Calculated properties

PBE+U gives Ni2SbVO6 (R3) a lattice constant a of 5.179 Å and a lattice constant c of 13.99 Å. PBEsol predicts that MgNiZn (Imma) (pressurized to 12 GPa) has a lattice constant a of 4.757 Å, a lattice constant b of 4.911 Å, a lattice constant c of 6.587 Å, a density of 6.404 g/cm³, a mean distance to the nearest neighbour of 2.487 Å and a shortest distance from Ni to its first shell of neighbours of 2.373 Å. PBEsol gives InAlSn₂O₆ (R3) a lattice constant a of 5.441 Å, a lattice constant c of 14.42 Å, a density of 6.403 g/cm³, a mean distance to the nearest neighbour of 2.008 Å, a shortest distance from Sn to its first shell of neighbours of 2.065 Å and a longest distance from Sn to its first shell of neighbours of 2.247 Å. PBE predicts that Zn₂In₂O₅ (P6₃/mmc) has a lattice constant a of 3.477 Å, a lattice constant c of 23.16 Å, a density of 6.030 g/cm³ and a mean distance to the nearest neighbour of 2.043 Å. In the lab, it shows a = 3.376, c = 23.15 Å ((1,2)-type).